First-principles data

Formula	Case	Functional	Remark	Result
metathesis reaction MoI$_{4}$(g) + SiH$_{3}$N(CH$_{3}$)$_{2}$(g) → Mo(N(CH$_{3}$)$_{2}$)I3(g) + SiH$_{3}$I(g)	-	ωB97M-V//ωB97X-D3(BJ)	-	Eckart tunnelling correction κ for the highest-energy TS at 100 °C 1; Eckart tunnelling correction κ for the highest-energy TS at 200 °C 1; Eckart tunnelling correction κ for the highest-energy TS at 300 °C 1; Eckart tunnelling correction κ for the highest-energy TS at 400 °C 1
gas-phase reaction CoCp(CO) + Si(OH)3(Si(OH)3) → Co(Si(OH)3)2Cp(CO)	second reactant: a molecular model of an oxygen vacancy, which is an Si-Si bond; surface modeled: silica	ωB97M-V//ωB97X-D3(BJ)	another of the model's groups binds in the highest saddle, which may lie too low; spin-contaminated	Eckart tunneling correction factor for the highest transition state on the singlet pathway at 100 °C 1; Eckart tunneling correction factor for the highest transition state on the singlet pathway at 200 °C 1; Eckart tunneling correction factor for the highest transition state on the singlet pathway at 300 °C 1; Eckart tunneling correction factor for the highest transition state on the singlet pathway at 400 °C 1
vapor-phase ligand metathesis of IrCl3 with SiH2Cl2 giving IrHCl2 and SiHCl3	-	ωB97M-V//ωB97X-D3(BJ)	-	Eckart tunnelling correction κ for the highest-energy TS at 100 °C 1; Eckart tunnelling correction κ for the highest-energy TS at 200 °C 1; Eckart tunnelling correction κ for the highest-energy TS at 300 °C 1; Eckart tunnelling correction κ for the highest-energy TS at 400 °C 1
the gas-phase oxidative addition IrH(PF3)3 + HCl → IrH2Cl(PF3)3	-	ωB97M-V//ωB97X-D3(BJ)	-	Eckart tunnelling correction κ for the highest-energy TS at 100 °C 1; Eckart tunnelling correction κ for the highest-energy TS at 200 °C 1; Eckart tunnelling correction κ for the highest-energy TS at 300 °C 0.99; Eckart tunnelling correction κ for the highest-energy TS at 400 °C 0.99
homogeneous gas-phase protolytic reaction between Al(C$_{2}$H$_{5}$)F$_{2}$ and HF producing AlF$_{3}$ and C$_{2}$H$_{6}$	-	ωB97M-V//ωB97X-D3(BJ)	-	Eckart tunnelling correction κ for the highest-energy TS at 100 °C 1; Eckart tunnelling correction κ for the highest-energy TS at 200 °C 1; Eckart tunnelling correction κ for the highest-energy TS at 300 °C 1; Eckart tunnelling correction κ for the highest-energy TS at 400 °C 1
reaction of Ru(cymene)(chd) with OH in the gas phase to form Ru(cyclo[C(CH(CH$_{2}$)(CH$_{3}$))CHCHC(CH$_{3}$)CHCH])(chd) + H$_{2}$O	chd: 1,3-cyclohexadiene, cymene: p-cymene	ωB97M-V//ωB97X-D3(BJ)	-	Eckart tunnelling correction κ for the highest-energy TS at 100 °C 1; Eckart tunnelling correction κ for the highest-energy TS at 200 °C 1; Eckart tunnelling correction κ for the highest-energy TS at 300 °C 1; Eckart tunnelling correction κ for the highest-energy TS at 400 °C 1
the gas-phase protolysis Zr(N(CH3)2)4 + CH3OH → Zr(N(CH3)2)3(CH3O) + HN(CH3)2	-	ωB97M-V//ωB97X-D3(BJ)	-	Eckart tunnelling correction κ for the highest-energy TS at 100 °C 1; Eckart tunnelling correction κ for the highest-energy TS at 200 °C 1; Eckart tunnelling correction κ for the highest-energy TS at 300 °C 1; Eckart tunnelling correction κ for the highest-energy TS at 400 °C 1
homogeneous gas-phase protolytic reaction between Ta(CH$_{3}$)$_{3}$Cl$_{2}$ and HI producing Ta(CH$_{3}$)$_{3}$ClI and HCl	-	ωB97M-V//ωB97X-D3(BJ)	-	Eckart tunnelling correction κ for the highest-energy TS at 100 °C 1.1; Eckart tunnelling correction κ for the highest-energy TS at 200 °C 1; Eckart tunnelling correction κ for the highest-energy TS at 300 °C 1; Eckart tunnelling correction κ for the highest-energy TS at 400 °C 1
the gas-phase protolysis Ti(N(CH3)2)2Cl2 + CH3OH → Ti(N(CH3)2)(CH3O)Cl2 + HN(CH3)2	-	ωB97M-V//ωB97X-D3(BJ)	-	Eckart tunnelling correction κ for the highest-energy TS at 100 °C 1; Eckart tunnelling correction κ for the highest-energy TS at 200 °C 1; Eckart tunnelling correction κ for the highest-energy TS at 300 °C 1; Eckart tunnelling correction κ for the highest-energy TS at 400 °C 1
SiCl(CH$_{3}$)$_{2}$(N(CH$_{3}$)$_{2}$) + HCl → SiCl$_{2}$(CH$_{3}$)(N(CH$_{3}$)$_{2}$) + CH$_{4}$ (gas phase)	-	ωB97M-V//ωB97X-D3(BJ)	-	Eckart tunnelling correction κ for the highest-energy TS at 100 °C 1.1; Eckart tunnelling correction κ for the highest-energy TS at 200 °C 1; Eckart tunnelling correction κ for the highest-energy TS at 300 °C 1; Eckart tunnelling correction κ for the highest-energy TS at 400 °C 1
gas-phase abstraction Ir(acac)(cod) + CH3 → Ir(cyclo[CH2CH2CHCHCH2CHCHCH])(acac) + CH4	acac: acetylacetonate, cod: 1,5-cyclooctadiene	ωB97M-V//ωB97X-D3(BJ)	-	Eckart tunnelling correction κ for the highest-energy TS at 100 °C 6.2; Eckart tunnelling correction κ for the highest-energy TS at 200 °C 2.9; Eckart tunnelling correction κ for the highest-energy TS at 300 °C 2.1; Eckart tunnelling correction κ for the highest-energy TS at 400 °C 1.7
vapor-phase oxidative addition (OA) step Pt(PF$_{3}$)$_{3}$ + CH$_{4}$ → PtH(CH$_{3}$)(PF$_{3}$)$_{3}$	-	ωB97M-V//ωB97X-D3(BJ)	-	Eckart tunnelling correction κ for the highest-energy TS at 100 °C 1.5; Eckart tunnelling correction κ for the highest-energy TS at 200 °C 1.3; Eckart tunnelling correction κ for the highest-energy TS at 300 °C 1.2; Eckart tunnelling correction κ for the highest-energy TS at 400 °C 1.1
gas-phase abstraction Rh(EtCp)(chd) + OH → Rh(cyclo[CH2CHCHCHCHCH])(EtCp) + H2O	chd: 1,3-cyclohexadiene	ωB97M-V//ωB97X-D3(BJ)	-	Eckart tunnelling correction κ for the highest-energy TS at 100 °C 1; Eckart tunnelling correction κ for the highest-energy TS at 200 °C 1; Eckart tunnelling correction κ for the highest-energy TS at 300 °C 1; Eckart tunnelling correction κ for the highest-energy TS at 400 °C 1
gas-phase oxygen transfer WCp2 + N2O → WOCp2 + N2	-	ωB97M-V//ωB97X-D3(BJ)	spin-contaminated	Eckart tunneling correction factor for the highest transition state on the singlet pathway at 100 °C 1; Eckart tunneling correction factor for the highest transition state on the singlet pathway at 200 °C 1; Eckart tunneling correction factor for the highest transition state on the singlet pathway at 300 °C 1; Eckart tunneling correction factor for the highest transition state on the singlet pathway at 400 °C 1
vapor-phase oxidative addition (OA) step Co(CO)$_{2}$(NO) + HBr → CoHBr(CO)$_{2}$(NO)	-	ωB97M-V//ωB97X-D3(BJ)	spin-contaminated	Eckart tunnelling correction κ for the highest-energy TS at 100 °C 1; Eckart tunnelling correction κ for the highest-energy TS at 200 °C 1; Eckart tunnelling correction κ for the highest-energy TS at 300 °C 1; Eckart tunnelling correction κ for the highest-energy TS at 400 °C 1
the gas-phase protolysis Ru(C2H5)Cp(CO)2 + PH3 → Ru(C2H5)(PH2)(CO)2 + CpH	-	ωB97M-V//ωB97X-D3(BJ)	-	Eckart tunnelling correction κ for the highest-energy TS at 100 °C 1; Eckart tunnelling correction κ for the highest-energy TS at 200 °C 1; Eckart tunnelling correction κ for the highest-energy TS at 300 °C 1; Eckart tunnelling correction κ for the highest-energy TS at 400 °C 1
gas-phase reaction of RhCl(PF3)2 with (CH3)2NNH2 to form Rh(CH3N(CH3)NH)(PF3)2 by proton transfer and HCl elimination	-	ωB97M-V//ωB97X-D3(BJ)	-	Eckart tunnelling correction κ for the highest-energy TS at 100 °C 1; Eckart tunnelling correction κ for the highest-energy TS at 200 °C 1; Eckart tunnelling correction κ for the highest-energy TS at 300 °C 1; Eckart tunnelling correction κ for the highest-energy TS at 400 °C 1
protolytic ligand exchange Zr(N(CH$_{3}$)$_{2}$)4 + N$_{2}$H$_{4}$ → Zr(N(CH$_{3}$)$_{2}$)3(NH$_{2}$NH) + HN(CH$_{3}$)$_{2}$ in the gas phase	-	ωB97M-V//ωB97X-D3(BJ)	-	Eckart tunnelling correction κ for the highest-energy TS at 100 °C 1; Eckart tunnelling correction κ for the highest-energy TS at 200 °C 1; Eckart tunnelling correction κ for the highest-energy TS at 300 °C 1; Eckart tunnelling correction κ for the highest-energy TS at 400 °C 1
gas-phase abstraction Ru(CH2CHCHCH2)(PhEt) + NH$_{2}$ → Ru(cyclo[C(CHCH$_{3}$)CHCHCHCHCH])(CH$_{2}$CHCHCH$_{2}$) + NH$_{3}$	PhEt: ethylbenzene	ωB97M-V//ωB97X-D3(BJ)	-	Eckart tunnelling correction κ for the highest-energy TS at 100 °C 6.4; Eckart tunnelling correction κ for the highest-energy TS at 200 °C 3.3; Eckart tunnelling correction κ for the highest-energy TS at 300 °C 2.3; Eckart tunnelling correction κ for the highest-energy TS at 400 °C 1.8
reaction of MoO$_{2}$F$_{2}$ with Si$_{2}$Cl$_{6}$ to form MoO$_{2}$(SiCl$_{3}$)F and SiCl$_{3}$F in the gas phase	-	ωB97M-V//ωB97X-D3(BJ)	-	Eckart tunnelling correction κ for the highest-energy TS at 100 °C 1; Eckart tunnelling correction κ for the highest-energy TS at 200 °C 1; Eckart tunnelling correction κ for the highest-energy TS at 300 °C 1; Eckart tunnelling correction κ for the highest-energy TS at 400 °C 1
the gas-phase addition Mo((CH3)3CN)2(N(CH3)2)2 + BH3 → MoH(BH2NC(CH3)3)((CH3)3CN)(N(CH3)2)2	-	ωB97M-V//ωB97X-D3(BJ)	-	Eckart tunnelling correction κ for the highest-energy TS at 100 °C 1; Eckart tunnelling correction κ for the highest-energy TS at 200 °C 1; Eckart tunnelling correction κ for the highest-energy TS at 300 °C 1; Eckart tunnelling correction κ for the highest-energy TS at 400 °C 1
gas-phase reaction Hf(CH3O)(MeCp)2(CH3) + B(OH)(OSiH3)2 → Hf(OB(OSiH3)2)(CH3O)(MeCp)2 + CH4	second reactant: a molecular model of boron's hydroxyl; surface modeled: silica	ωB97M-V//ωB97X-D3(BJ)	another of the model's groups binds in the highest saddle, which may lie too low	Eckart tunnelling correction κ for the highest-energy TS at 100 °C 2.4; Eckart tunnelling correction κ for the highest-energy TS at 200 °C 1.7; Eckart tunnelling correction κ for the highest-energy TS at 300 °C 1.4; Eckart tunnelling correction κ for the highest-energy TS at 400 °C 1.3
the gas-phase protolysis MoClF5 + HCl → MoCl2F4 + HF	-	ωB97M-V//ωB97X-D3(BJ)	-	Eckart tunnelling correction κ for the highest-energy TS at 100 °C 1.2; Eckart tunnelling correction κ for the highest-energy TS at 200 °C 1.1; Eckart tunnelling correction κ for the highest-energy TS at 300 °C 1.1; Eckart tunnelling correction κ for the highest-energy TS at 400 °C 1.1
gas-phase reaction Pt(CH$_{3}$)$_{2}$(COD) + SiH(CH$_{3}$)$_{3}$ → PtH(CH$_{3}$)(COD) + Si(CH$_{3}$)$_{4}$	cod: 1,5-cyclooctadiene	ωB97M-V//ωB97X-D3(BJ)	-	Eckart tunnelling correction κ for the highest-energy TS at 100 °C 1; Eckart tunnelling correction κ for the highest-energy TS at 200 °C 1; Eckart tunnelling correction κ for the highest-energy TS at 300 °C 1; Eckart tunnelling correction κ for the highest-energy TS at 400 °C 1
homogeneous gas-phase protolytic reaction between SiHCl$_{3}$ and HBr producing SiHBrCl$_{2}$ and HCl	-	ωB97M-V//ωB97X-D3(BJ)	-	Eckart tunnelling correction κ for the highest-energy TS at 100 °C 1.1; Eckart tunnelling correction κ for the highest-energy TS at 200 °C 1.1; Eckart tunnelling correction κ for the highest-energy TS at 300 °C 1; Eckart tunnelling correction κ for the highest-energy TS at 400 °C 1
metathesis reaction MoOCl$_{4}$ + Ga(CH$_{3}$)$_{3}$ → MoO(CH$_{3}$)Cl$_{3}$ + Ga(CH$_{3}$)$_{2}$Cl in the gas phase	-	ωB97M-V//ωB97X-D3(BJ)	-	Eckart tunnelling correction κ for the highest-energy TS at 100 °C 1; Eckart tunnelling correction κ for the highest-energy TS at 200 °C 1; Eckart tunnelling correction κ for the highest-energy TS at 300 °C 1; Eckart tunnelling correction κ for the highest-energy TS at 400 °C 1
gas-phase proton-transfer reaction AlCl2F + HCl → AlCl3 + HF	-	ωB97M-V//ωB97X-D3(BJ)	-	Eckart tunnelling correction κ for the highest-energy TS at 100 °C 1; Eckart tunnelling correction κ for the highest-energy TS at 200 °C 1; Eckart tunnelling correction κ for the highest-energy TS at 300 °C 1; Eckart tunnelling correction κ for the highest-energy TS at 400 °C 1
vapor-phase oxidative addition (OA) step RhH(PF$_{3}$)$_{3}$ + CH$_{4}$ → RhH$_{2}$(CH$_{3}$)(PF$_{3}$)$_{3}$	-	ωB97M-V//ωB97X-D3(BJ)	-	Eckart tunnelling correction κ for the highest-energy TS at 100 °C 1.7; Eckart tunnelling correction κ for the highest-energy TS at 200 °C 1.4; Eckart tunnelling correction κ for the highest-energy TS at 300 °C 1.2; Eckart tunnelling correction κ for the highest-energy TS at 400 °C 1.2
the gas-phase protolysis SiHCl3 + CH3C(O)OH → SiCl3OC(CH3)(O) + H2	-	ωB97M-V//ωB97X-D3(BJ)	-	Eckart tunnelling correction κ for the highest-energy TS at 100 °C 1.6; Eckart tunnelling correction κ for the highest-energy TS at 200 °C 1.3; Eckart tunnelling correction κ for the highest-energy TS at 300 °C 1.2; Eckart tunnelling correction κ for the highest-energy TS at 400 °C 1.1
the gas-phase ligand exchange SiBr4 + SiH2Cl2 → SiHBr3 + SiHBrCl2	-	ωB97M-V//ωB97X-D3(BJ)	-	Eckart tunnelling correction κ for the highest-energy TS at 100 °C 1; Eckart tunnelling correction κ for the highest-energy TS at 200 °C 1; Eckart tunnelling correction κ for the highest-energy TS at 300 °C 1; Eckart tunnelling correction κ for the highest-energy TS at 400 °C 1
gas-phase proton-transfer reaction RuCl2(CO)3 + HCOOH → Ru(HCOO)Cl(CO)3 + HCl	-	ωB97M-V//ωB97X-D3(BJ)	-	Eckart tunnelling correction κ for the highest-energy TS at 100 °C 1; Eckart tunnelling correction κ for the highest-energy TS at 200 °C 1; Eckart tunnelling correction κ for the highest-energy TS at 300 °C 1; Eckart tunnelling correction κ for the highest-energy TS at 400 °C 1
gas-phase protolysis Ni(CH2CHCH2)Cp + HN(CH3)2 → Ni(N(CH3)2)Cp + CH3CHCH2	-	ωB97M-V//ωB97X-D3(BJ)	-	κ(Eckart, 100 °C) at the highest triplet-path TS 3.8; κ(Eckart, 200 °C) at the highest triplet-path TS 2.2; κ(Eckart, 300 °C) at the highest triplet-path TS 1.7; κ(Eckart, 400 °C) at the highest triplet-path TS 1.5